At the r²SCAN level, Ca₂Rh₂Sn [#127] shows a formation energy of -0.58 eV per atom.
According to r²SCAN, CsAgPH [Pnma] has a formation energy of -0.31 eV per atom.